Hg₁₃Se₂ (C2/m) by r2SCAN -> percentage of total facet area from the dominant form in the equilibrium morphology 91 %
ZrTiN2 (P4/mmm) by r2SCAN (remark: 100% if the elements aren't told apart) -> percentage of total facet area from the dominant form in the equilibrium morphology 68 %
RbHf₄N₅ (R3m) by r2SCAN -> percentage of total facet area from the dominant form in the equilibrium morphology 70 %, elongation of the crystal's equilibrium form 1, sphericity of the Wulff shape 0.63
KMo2O4 (C2/c), face: (1 1 -2) by r2SCAN -> percentage of total facet area from the dominant form in the equilibrium morphology 53 %, sphericity of the Wulff shape 0.76
Ni₁₀Zn₈PbBi₂ (I4/mmm) by r2SCAN -> percentage of total facet area from the dominant form in the equilibrium morphology 67 %, elongation of the crystal's equilibrium form 1